First-principles data

Task: estimate the r2SCAN with spin–orbit coupling result for MoSi2-type Hf2Cu (I4/mmm) (r2SCAN structure).
Answer: ballistic conductance per area (across the (001) plane) 0.293 ×10¹⁵ S/m², ballistic conductance per area (across the (100) plane) 0.428 ×10¹⁵ S/m², ballistic conductance per area (across the (110) plane) 0.419 ×10¹⁵ S/m², ballistic conductance per area (across the (101) plane) 0.417 ×10¹⁵ S/m² and ballistic conductance per area (across the (111) plane) 0.417 ×10¹⁵ S/m²

Task: estimate the binary-encounter-Bethe (BEB) theory on Hartree-Fock orbitals with an ωB97M-V threshold result for gaseous GeFBr3 (name: tribromofluorogermane) (remark: not checked against measurements).
Answer: total electron-impact ionization cross section at 100 eV 13.6 Å², total electron-impact ionization cross section at 200 eV 10.5 Å², total electron-impact ionization cross section at 500 eV 6.07 Å² and total electron-impact ionization cross section at 1000 eV 3.65 Å²

Q: What does dielectric-dependent range-separated hybrid r2SCAN give for a vacancy of Mo in free-standing monolayer 2H-MoSe2 (remark: the defect holds the carrier little better than the perfect sheet does; a charge is only barely stable; such values missed their lab check)?
A: The transition level above valence band (-1/-2) is 2.39 eV, the transition level below conduction band (-1/-2) is 0.04 eV and the transition level relative to the vacuum level (-1/-2) is -3.59 eV.

Task: estimate the rev-vdW-DF2//r2SCAN+rVV10 result for trisilylamine adsorbed on a free sheet of graphene (adsorbed without dissociation, 0.77/nm²) (remark: not checked against measurements).
Answer: adsorption energy (negative if bound) -0.52 eV

Q: What does r2SCAN-D4//ωB97X-D3(BJ) give for the gas-phase dissociative ionization e⁻ + InCl(NEtMe) → In(NEtMe)⁺ + Cl + 2 e⁻ (remark: not checked against measurements)?
A: The thermochemical threshold energy at 0 K is 9.36 eV.

Q: What does transition-state theory on r2SCAN+rVV10 give for one Ar atom in amorphous phase of Ta2O5 (in the ring of 5 Ta and 5 O forming one cell's limiting constriction, whose centre lies 1.35 Å from the nearest atom of the undistorted network, shortest contact 2.48 Å for Ar···O) (remark: not checked against measurements; a learned potential made the glass; bonds of the glass change; uncertain by an order of magnitude or more; a real film may be far more permeable)?
A: The log10 of the permeability in mol/(m s Pa) (that cell's, dilute gas, 25 °C) is -74.7, the log10 of the permeability in mol/(m s Pa) (that cell's, dilute gas, 200 °C) is -52.4 and the log10 of the permeability in mol/(m s Pa) (that cell's, dilute gas, 400 °C) is -41.2.

Task: estimate the r²SCAN result for an O atom (bonded to 2 Ga and 1 Zn; 3.64 Å from the defect) at an O vacancy (charge 0; the missing O was bonded to 2 Ga and 1 Zn; nearest metals Ga at 1.6 Å, Ga at 1.8 Å, Zn at 2.5 Å, Ga at 3.0 Å and Ga at 3.3 Å) in amorphous oxide of Ga and Zn in the atomic ratio 5:1 (remark: not checked against measurements; a learned potential made the glass; with the core hole its sign may differ).
Answer: initial-state O 1s binding-energy shift (relative to its element's mean in the defect-free film) -0.14 eV and initial-state O 1s binding-energy shift (relative to the same atom without the defect) 0.15 eV

Task: estimate the CCSD(T)//ωB97X-D3(BJ) result for the gas-phase dissociative ionization e⁻ + ZnEt(OSiH3) → ZnEt⁺ + SiH3O + 2 e⁻ (remark: not checked against measurements).
Answer: thermochemical threshold energy at 0 K 11.80 eV

Q: What does r²SCAN give for an O atom (bonded to 2 In and 1 Ga; to 2 In and 2 Ga without the defect; 3.34 Å from the defect) at an O vacancy holding two H (charge +2; as one H on metal and a hydroxyl; the missing O was bonded to 1 In, 1 Ga and 1 Zn; nearest metals Ga at 1.8 Å, Zn at 2.1 Å, In at 2.1 Å, Ga at 3.0 Å and Zn at 3.6 Å) in non-crystalline In–Ga–Zn oxide with [In]:[Ga]:[Zn] = 2:1:1 (remark: such values missed their lab check; a learned potential made the glass; includes a lasting rearrangement of the glass; the sign means little, as η is near 1)?
A: The quadrupole coupling C_Q of ¹⁷O is -3.68 MHz and the field-gradient asymmetry η is 0.96.

Task: estimate the HISS result for an S vacancy near the interface between amorphous SiO2 and monolayer MoS2, SiO2 on top (1.5 Å from interface 1, on the MoS2 monolayer side) (remark: one site in one model; one charge is only metastable; the same calculation in HSE06 missed its lab check).
Answer: transition level above valence band of monolayer MoS2 (+1/0) -0.05 eV

Task: estimate the rev-vdW-DF2//r2SCAN+rVV10 result for initially bare Mo(110), after adsorbing 14.3 F per nm² (0.84 nm² cell) (remark: r2SCAN+rVV10 missed its lab check on level shifts).
Answer: work function 6.04 eV and change in work function from the unmodified surface 1.26 eV

Task: estimate the r2SCAN with semicore states result for an O atom (bonded to 3 In and 1 Zn at 2.06 to 2.29 Å) in amorphous In-Ga-Zn oxide (In:Ga:Zn = 4:1:1) (defect-free, quenched sample 2) (remark: such values missed their lab check; a learned potential made the glass).
Answer: quadrupole coupling C_Q of ¹⁷O -3.42 MHz

Q: What does r2SCAN+rVV10 give for a Si atom (in ClHSi; bonded to H and Cl, and to Co and Si of the surface) of reacted SiH2Cl2 (split into ClH2Si (on Co and Si) and Cl (on Co and Si)) on CoSi2(111) without adsorbates, its outer trilayer consisting of one Co plane between two Si planes (θ = 0.91 nm⁻²) (remark: other products may be lower)?
A: The bond length Si-H is 1.48 Å, the bond length Si-Cl is 2.06 Å, the bond length Si-Co (to the surface) is 2.20 Å, the bond length Si-Si (to the surface) is 2.44 Å and the height above the adsorbate-free surface's top heavy atom is 1.7 Å.

Q: What does r2SCAN+rVV10 give for free-standing monolayer h-BN with a single B vacancy (in a periodic sheet of 71 atoms)?
A: The largest displacement of an atom as the defect relaxes is 0.33 Å.

Q: What does PBE0-D3(BJ)//ωB97X-D3(BJ) give for the gas-phase dissociative electron attachment e⁻ + SiCl2(NMe2)2 → SiCl(NMe2)2⁻ + Cl (remark: not checked against measurements)?
A: The thermochemical threshold energy at 0 K is 3.33 eV.

Q: What does scalar-relativistic Hartree-Fock give for an isolated pair of neutral Sb and Pt atoms (lowest electronic state found, spin-unrestricted) (remark: unlike r2SCAN's)?
A: The net number of unpaired spins (0.6 Å apart) is 3, the net number of unpaired spins (1.2 Å apart) is 1, the net number of unpaired spins (1.4 Å apart) is 3, the net number of unpaired spins (1.5 Å apart) is 3 and the net number of unpaired spins (2.2 Å apart) is 3.

Q: What does HSE06 on r2SCAN+rVV10 geometries give for tetragonal (P42/nmc) Hf0.5Zr0.5O2:Gd with Gd at a cation-site fraction of 6.25% and compensating V_O at an O-site fraction of 1.56% (Hf15Zr15Gd2O63 SQS supercell, one configuration, matched to the polar phase's (001) plane at +3% biaxial strain, own lowest-energy orientation) (remark: the same calculation in r2SCAN+rVV10 missed its lab check; the tetragonal cell is distorted, and is tetragonal only on average)?
A: The energy relative to the polar Pca21 film is 62.3 meV per formula unit.

Q: What does RPBE//rev-vdW-DF2 give for the Al(CH3)2* + IrCl(CO)3* → Al(CH3)2Cl* + Ir(CO)3* step on the (110) surface of IrAl with mixed Al/Ir termination?
A: The activation barrier from the separately adsorbed reactants is 0.26 eV.

Task: estimate the binary-encounter-Bethe (BEB) theory on Hartree-Fock orbitals with an ωB97M-V threshold result for gaseous SiMe2(SiMe3) (name: dimethyl(trimethylsilyl)silicon) (remark: not checked against measurements).
Answer: peak total electron-impact ionization cross section 21.7 Å² and electron energy at the peak of the ionization cross section 68 eV

Task: estimate the r²SCAN result for a near-interface Al dangling bond with three N back bonds for Si3N4 on polar-oriented Al0.25Ga0.75N (0.7 Å into the Al0.25Ga0.75N from interface 1, the metal face, (0001), of Al0.25Ga0.75N against Si3N4, total charge 0, reaction: Al-H + H′2 → Al-H′ + HH′) (remark: one path at one site in one model; not checked against measurements).
Answer: reaction energy (final less initial state) 0.00 eV

Q: What does PBE0-D3(BJ)//ωB97X-D3(BJ) give for the exchange reaction TiF4(g) + SiH2Cl2(g) → TiClF3(g) + SiH2ClF(g) (remark: not checked against measurements)?
A: The reaction enthalpy at 298 K is -13.3 kJ/mol.

Task: estimate the HSE06 + Boltzmann transport with a constant mean free path result for LaIr3 (R-3m, No. 166) (r2SCAN lattice parameters and atomic positions) (remark: the same calculation in r2SCAN missed its lab check).
Answer: ordinary weak-field Hall coefficient at 295 K (negative if electron-like) (field along a) 1.81 ×10⁻¹⁰ m³/C, ordinary weak-field Hall coefficient at 295 K (negative if electron-like) (field along c) 3.00 ×10⁻¹⁰ m³/C and ordinary weak-field Hall coefficient at 295 K (negative if electron-like) (averaged over directions) 2.21 ×10⁻¹⁰ m³/C

Q: What does transition-state theory on CCSD(T)//PBE0-D3(BJ) give for the gas-phase reaction BCl2(OiPr) → BCl2(OH) + propene (remark: not checked against measurements)?
A: The log10 of the high-pressure rate constant in s⁻¹ (200 °C) is -12.6, the log10 of the high-pressure rate constant in s⁻¹ (300 °C) is -8.0 and the log10 of the high-pressure rate constant in s⁻¹ (400 °C) is -4.8.

Task: estimate the transition-state theory with Eckart tunneling on r2SCAN-D4//ωB97X-D3(BJ) result for the silylation channel of the gas-phase TiF4 + SiH2Cl2 reaction leading to Ti(SiHCl2)F3 + HF (remark: not checked against measurements).
Answer: log10 of the rate constant in cm³ molecule⁻¹ s⁻¹ (100 °C, high-pressure limit) -41.7, log10 of the rate constant in cm³ molecule⁻¹ s⁻¹ (200 °C, high-pressure limit) -35.7, log10 of the rate constant in cm³ molecule⁻¹ s⁻¹ (300 °C, high-pressure limit) -31.9 and log10 of the rate constant in cm³ molecule⁻¹ s⁻¹ (400 °C, high-pressure limit) -29.1

Q: What does transition-state theory on optB88-vdW//r2SCAN+rVV10 give for the reaction C2H3O2* + H2 → AcOH + H* at a full inhibitor layer of acetic acid (bound by AcOH + OH* → C2H3O2* + H2O; 5.7 per nm²) on wurtzite CoO(0001) with 5.7 bridging OH per nm² (a model of cobalt's native oxide) (1.40 nm² cell, gas at 10 Pa) (remark: r2SCAN+rVV10 missed its lab check on layers' densities and losses; a higher saddle may lie on the way; the saddle may be that of another motion; the top comes before the co-reactant splits; this method nearly closes the oxide's gap)?
A: The Arrhenius activation energy of the reaction from the adsorbed state (250 °C) is 0.94 eV, the log10 of the rate constant of the reaction from the adsorbed state in s⁻¹ (250 °C) is 2.9, the log10 of the reverse rate constant in s⁻¹ (250 °C) is 10.5 and the log10 of the reaction probability per collision (250 °C) is -14.8.

Task: estimate the r2SCAN+rVV10 result for Sr-doped polar orthorhombic Hf0.5Zr0.5O2 (Pca2₁) with Sr on 3.12% of cation sites and charge-compensating vacancies on 1.56% of O sites (single-domain (001) epitaxial film at +2% in-plane biaxial strain, single Zr16Hf15SrO63 SQS, 1 ∥ long axis, 3 ∥ polarization defined relative to the fluorite phase).
Answer: clamped-ion piezoelectric constant e33 0.55 C/m², internal-strain part of the piezoelectric constant e33 -2.65 C/m² and clamped-ion elastic constant C33 408 GPa

Q: What does ωB97M-V//r2SCAN+rVV10 give for the reaction N-H* + Ru(cymene)(chd) → N-Ru(cymene)(chd·H)* (Ru(cymene)(chd) = (1,3-cyclohexadiene)(p-cymene)ruthenium) at a full inhibitor layer of acetic acid (bound by AcOH + NH2* → C2H3O2* + NH3; 4.3 per nm²), less one molecule per cell, on a-Si3N4 slab terminated by NH2 (4.3 nm⁻²) and NH (4.3 nm⁻²) (A = 1.16 nm² per cell) (remark: not checked against measurements; a spectator ligand has slipped on or left its metal; an unconfirmed saddle; its edge-sharing tetrahedra may be unusually reactive; one patch of a glass that a learned potential made; the slab has a lower form)?
A: The transition-state energy (relative to the separated reactants) is 1.40 eV, the activation barrier (from the adsorbed state) is 2.67 eV and the shift of the transition-state energy by the inhibitor (inhibited less uninhibited surface, each at its best site) is 0.47 eV.

Q: What does transition-state theory on rev-vdW-DF2//r2SCAN+rVV10 give for bis(2,4-dimethylpentadienyl)ruthenium adsorbed on Si(100)-(2×1), with one H on each dimer atom (1.18 nm² cell) (remark: not checked against measurements; crowded by its periodic images)?
A: The Arrhenius activation energy of molecular desorption (250 °C) is 0.47 eV, the log10 of the rate constant of molecular desorption in s⁻¹ (150 °C) is 11.8 and the log10 of the rate constant of molecular desorption in s⁻¹ (250 °C) is 12.9.

Task: estimate the r2SCAN ΔSCF on r2SCAN+rVV10 geometries result for a Si atom (in Cl4HOSi2; bonded to 3 Cl and Si) of the adsorbed product of the step O-Si(SiCl3)Cl2* + H2O → O-Si(SiCl3)Cl(OH)* + HCl (earlier: Si2Cl6 binds at O-H and loses Cl as HCl; SiCl3 = trichlorosilyl) on am-InGaZnO4 with a surface OH concentration of 6.9 per nm² (θ = 0.86 nm⁻²) (remark: its lab check passed, but had no case like this; one small patch, and a learned potential made the glass; the surface is metastable, as it has a lower form; the product may have lower forms).
Answer: core-level Si 2p3/2 binding energy (from the vacuum level of the adsorbate-free surface, calibrated to one measured line) 107.78 eV

Q: What does ωB97M-V//ωB97X-D3(BJ) give for the gas-phase dissociation Ga(O2CH)⁺ → Ga + O2CH⁺ (rearranged) (remark: not checked against measurements)?
A: The dissociation energy at 0 K is 2.90 eV.

Task: estimate the scalar-relativistic LDA result for an isolated pair of neutral Se and I atoms (lowest electronic state found, spin-unrestricted) (remark: unlike r2SCAN's).
Answer: net number of unpaired spins (0.35 Å apart) 1 and net number of unpaired spins (0.7 Å apart) 1

Task: estimate the HSE06 + a hydrogenic model with r2SCAN's band mass result for H_O in argutite (GeO2) (remark: the host's gap may be too narrow; this method missed its lab check).
Answer: transition level above valence band (+1/0) 3.78 eV and transition level below conduction band (+1/0) 0.02 eV